| crystal | space group | case | functional | result |
|---|---|---|---|---|
| orthorhombic CsLaTa2O7 (cesium lanthanum tantalum oxide) | Pmc21 | (100)-oriented surface | r2SCAN | surface energy 0.28 J/m2 |
| NaTeO3 | R3 | - | r2SCAN+rVV10 | density 5.32 g/cm³; energy above competing phases 91 meV/atom; cohesive energy 3.81 eV/atom |
| orthorhombic intermetallic YPb2Sn | Cmcm | - | r2SCAN | volume 28.7 Å³/atom |
| monoclinic Ba4Sc2Hf2O11 (barium scandium hafnium oxide) | C2 | - | r2SCAN | bulk modulus 132 GPa |
| rhombohedral La6TeO12 | R-3 | - | r2SCAN | formation energy -3.27 eV/atom |
| orthorhombic Rb2SnP2 (rubidium tin phosphide) | Ibam | - | r2SCAN | shear modulus 9 GPa; Young's modulus 23 GPa |
| cubic ZrO (zirconium oxide) | Pm-3m | - | r2SCAN | formation energy -2.68 eV/atom |
| tau-MnAl | P4/mmm | (001)-oriented surface, slab: large | RPBE | adsorption energy of H by RPBE -0.43 eV; adsorption energy of N by RPBE -1.15 eV; adsorption energy of H less that of N by RPBE 0.72 eV |